A C atom (in a molecule with no bond to the surface; bonded to H, O and C) of intact adsorbed butanal on α-cristobalite SiO2(101) with 2.4 OSiMe3 and 2.4 OH per nm² (coverage 0.61 per nm²) was studied in PBEsol ΔSCF on r²SCAN+rVV10 geometries (remark: its lab check passed, but had no case like this; one of several forms of this termination; at best metastable, as a reacted form is lower; less sure, as electrons probably drifted into a level that the hole pulls down), where its binding energy Eb of the carbon 1s level with respect to the vacuum level of the surface without adsorbates (calibrated to one measured line) equals 292.65 eV.
A C atom (in C11H19O2; bonded to O and 2 C; one of 2 alike) of reacted 2,2,6,6-tetramethyl-3,5-heptanedione (enol) (split into C11H19O2 (on Hf) and H (on O)) on hydroxylated monoclinic HfO₂ (1̄11) facet with 2.3 terminal OH and 2.3 μ-OH groups per nm² (coverage 0.57 × 10¹⁴ cm⁻²) was studied in r²SCAN ΔSCF on r²SCAN+rVV10 geometries (remark: its lab check passed, but had no case like this; other products may be lower), where its binding energy Eb of the carbon 1s level with respect to the vacuum level of the surface without adsorbates (calibrated to one measured line) equals 291.91 eV.